DFT results

We ran PET-OMat-S (machine-learned potential) on a neutral Ti-on-Sr antisite in cubic SrTiO3 (space group Pm-3m) (40-atom cell, from the pure elements) and found that its energy of formation is 4.73 eV.
We ran DFT (PBE) on neutral $\mathrm{Cd_{Hg}}$ in CdHgZn$_2$S$_4$ (space group P3m1) (supercell size: 32 atoms, reference: pure elements) and found that its energy of formation is -0.77 eV.
We ran DFT (PBEsol) on neutral $\mathrm{Vac_{Ti}}$ in TiMoNi$_4$ (space group F$\bar{4}$3m) (supercell size: 24 atoms, reference: pure elements) and found that its energy of formation is 3.47 eV.
When a neutral Sn vacancy (site 2 of 2) in Sn3GeO8 (space group C2/m) (36-atom cell, from the pure elements) is calculated with DFT (PBEsol), the energy of formation is 11.99 eV.
When neutral $\mathrm{Vac_{Si}}$ (site 1 of 2) in Ge$_3$Si$_3$N$_8$ (space group C2) (supercell size: 28 atoms, reference: pure elements) is calculated with PET-OMat-S (machine-learned potential), the energy of formation is 10.11 eV.
We ran DFT (PBEsol) on neutral $\mathrm{Vac_{Sb}}$ in zinc-blende InSb (space group F$\bar{4}$3m) (32-atom cell, In-rich growth conditions) and found that its energy of formation is 2.34 eV.
We ran DFT (PBE) on neutral $\mathrm{Vac_{Si}}$ in ZrMoSi (space group Fmmm) (supercell size: 24 atoms, reference: pure elements) and found that its energy of formation is 3.16 eV.
When neutral $\mathrm{Li_{i}}$ in zinc-blende AlAs (space group F$\bar{4}$3m) (54-atom cell, Al-rich growth conditions) is calculated with DFT (PBE), the energy of formation is 0.27 eV.
We ran PBE+D4 on a neutral Ga vacancy (site 1 of 2) in Ga2AlSb3 (space group P3m1) (24-atom cell, from the pure elements) (remark: doubtful) and found that its energy of formation is 1.79 eV.
We ran DFT-LDA on neutral $\mathrm{Vac_{N}}$ (site 5 of 5) in YSc$_2$In$_2$N$_5$ (space group R3m) (supercell size: 30 atoms, reference: pure elements) (remark: doubtful: it includes the strain energy of another functional's geometry) and found that its energy of formation is 2.73 eV.
When neutral $\mathrm{Vac_{Si}}$ in AlB2-type LuSi$_2$ (36-atom cell, Si-rich growth conditions) is calculated with MACE-MPA-0 (machine-learned potential), the energy of formation is -1.26 eV.
When neutral $\mathrm{Vac_{O}}$ (site 3 of 4) in Hf$_2$TiSiO$_8$ (space group Cmm2) (supercell size: 24 atoms, reference: pure elements) is calculated with BLYP (remark: doubtful: it includes the strain energy of another functional's geometry), the energy of formation is 5.77 eV.